Calculated properties

## CuAlTe2 (space group P3m1)
PBEsol results
remark: without LO-TO splitting
ω_max(Γ): 355 cm^-1